{"formula": "HF-treated Si(111) (starting termination of one H per top Si, uptake of 1.7 HF per nm²)", "case": "recoil ejection of SiHF2 from the surface, kick along the outward normal to the group SiHF2 as a whole, which has 1 Si-Si bond to the surface and whose Si lies 0.65 Å below the highest atom, 1.15 nm² cell at 0 K, one trajectory after a recoil of 4.473 eV", "xc": "r2SCAN molecular dynamics", "sum of the sphere-projected local magnetic moments on the SiHF2 at 14.8 fs [Bohr magnetons]": 0.00, "sum of the sphere-projected local magnetic moments on the SiHF2 at 31.3 fs [Bohr magnetons]": 0.00, "sum of the sphere-projected local magnetic moments on the SiHF2 at 50.8 fs [Bohr magnetons]": 0.00, "sum of the sphere-projected local magnetic moments on the SiHF2 at 77.8 fs [Bohr magnetons]": 0.00, "sum of the sphere-projected local magnetic moments on the SiHF2 at 115.3 fs [Bohr magnetons]": 0.36}